First-principles data

ScAlO3 in R-3
functional: DFT (PBEsol)
G_Hill: 100.2 GPa
Young's modulus (Voigt–Reuss–Hill average): 259.1 GPa
elastic constant C11: 367.1 GPa
elastic constant C12: 171.5 GPa
elastic constant C13: 122.3 GPa
measured: ScAlO3 (perovskite, Pnma): shear modulus 140 GPa (isotropic aggregate)

Sc3HfN4 in Cmmm, #65
functional: MACE-MPA-0 (machine-learned potential)
G_Hill: 175.0 GPa
Young's modulus (Voigt–Reuss–Hill average): 414.0 GPa
ν (Hill average): 0.183
longitudinal sound speed in the polycrystalline material: 8.204 km s⁻¹
transverse elastic wave velocity in the polycrystal: 5.113 km s⁻¹
Debye temperature from elastic wave velocities: 744.2 K

SrCaMgAsSb in Cmc21
functional: DFT (PBEsol)
G_Hill: 24.67 GPa
Young's modulus (Voigt–Reuss–Hill average): 61.40 GPa
ν (Hill average): 0.244
longitudinal sound speed in the polycrystalline material: 4.250 km s⁻¹
transverse elastic wave velocity in the polycrystal: 2.472 km s⁻¹

Hg4TeSe3 in P-43m
functional: PET-OMat-S (machine-learned potential)
G_Hill: 14.68 GPa
Young's modulus (Voigt–Reuss–Hill average): 39.23 GPa
highest Γ-point phonon frequency of the simulation cell: 146.0 cm^-1
mixing energy relative to HgTe and HgSe in the F-43m structure: 5.452 meV/atom
ν (Hill average): 0.336
longitudinal sound speed in the polycrystalline material: 2.817 km s⁻¹

Ba2SrAl2AsP3 in Cm, #8
functional: SevenNet-0 (machine-learned potential)
G_Hill: 16.57 GPa
Young's modulus (Voigt–Reuss–Hill average): 43.14 GPa
ν (Hill average): 0.302
longitudinal sound speed in the polycrystalline material: 3.838 km s⁻¹
transverse elastic wave velocity in the polycrystal: 2.046 km s⁻¹
Debye temperature from elastic wave velocities: 226.2 K

CoRh3Sn8 in P422, #89
functional: MACE-MPA-0 (machine-learned potential)
G_Hill: 45.89 GPa
Young's modulus (Voigt–Reuss–Hill average): 120.7 GPa
elastic constant C11: 196.9 GPa
elastic constant C12: 76.94 GPa
elastic constant C13: 64.73 GPa
elastic constant C33: 176.8 GPa

Ru4Zn3NiP4 in P-43m, #215
functional: DFT (PBEsol)
G_Hill: 46.30 GPa
Young's modulus (Voigt–Reuss–Hill average): 128.6 GPa
elastic constant C11: 260.0 GPa
elastic constant C12: 160.4 GPa
elastic constant C44: 44.09 GPa
ν (Hill average): 0.389

CaIn2TiO6 in R3
functional: MACE-MPA-0+D3(BJ) (machine-learned potential)
G_Hill: 56.00 GPa
Young's modulus (Voigt–Reuss–Hill average): 149.0 GPa
elastic constant C11: 244.2 GPa
elastic constant C12: 128.7 GPa
elastic constant C13: 93.70 GPa
elastic constant C33: 208.8 GPa

CsPN2 in Fd-3m
functional: r2SCAN meta-GGA
G_Hill: 138.5 GPa
Young's modulus (Voigt–Reuss–Hill average): 330.6 GPa
elastic constant C11: 300.8 GPa
elastic constant C12: 119.3 GPa
elastic constant C44: 183.9 GPa

RbNaOsO4 in I-4, #82
functional: MACE-MPA-0 (machine-learned potential)
G_Hill: 7.67 GPa
Young's modulus (Voigt–Reuss–Hill average): 20.86 GPa
elastic constant C11: 53.24 GPa
elastic constant C12: 15.98 GPa
elastic constant C13: 15.73 GPa
elastic constant C33: 29.60 GPa

WMo2Pt in Ama2, #40
functional: EAM (force field)
G_Hill: 114.0 GPa
Young's modulus (Voigt–Reuss–Hill average): 302.3 GPa
ν (Hill average): 0.326
longitudinal sound speed in the polycrystalline material: 5.505 km s⁻¹
transverse elastic wave velocity in the polycrystal: 2.795 km s⁻¹
Debye temperature from elastic wave velocities: 368.3 K

GaNbO4 in I-4m2, #119
functional: PET-OMat-S+D3(BJ) (machine-learned potential)
G_Hill: 41.34 GPa
Young's modulus (Voigt–Reuss–Hill average): 114.7 GPa
elastic constant C11: 308.8 GPa
elastic constant C12: 134.6 GPa
elastic constant C13: 135.9 GPa
elastic constant C33: 172.3 GPa

Ta2Nb2W4B3C in Cm, #8
functional: PET-OMat-S (machine-learned potential)
G_Hill: 95.27 GPa
Young's modulus (Voigt–Reuss–Hill average): 252.1 GPa
highest Γ-point phonon frequency of the simulation cell: 713.9 cm^-1
mixing energy relative to TaNbW2C2 and TaNbW2B2 in the Pm structure: 4.841 meV/atom
ν (Hill average): 0.323
longitudinal sound speed in the polycrystalline material: 5.222 km s⁻¹

Cs3GaF6 in P-1, #2
functional: r2SCAN meta-GGA
G_Hill: 5.61 GPa
Young's modulus (Voigt–Reuss–Hill average): 15.98 GPa
highest Γ-point phonon frequency of the simulation cell: 523.9 cm^-1
ν (Hill average): 0.424
longitudinal sound speed in the polycrystalline material: 3.014 km s⁻¹
transverse elastic wave velocity in the polycrystal: 1.095 km s⁻¹

Rb2OsO2F4 in C2/m
functional: DFT (PBEsol)
G_Hill: 12.32 GPa
Young's modulus (Voigt–Reuss–Hill average): 31.70 GPa
ν (Hill average): 0.286
longitudinal sound speed in the polycrystalline material: 2.795 km s⁻¹
transverse elastic wave velocity in the polycrystal: 1.529 km s⁻¹

MnSn4 in Im-3m, #229
functional: MACE-MPA-0 (machine-learned potential)
G_Hill: 27.96 GPa
Young's modulus (Voigt–Reuss–Hill average): 69.22 GPa
elastic constant C11: 88.28 GPa
elastic constant C12: 21.86 GPa
elastic constant C44: 24.92 GPa
ν (Hill average): 0.238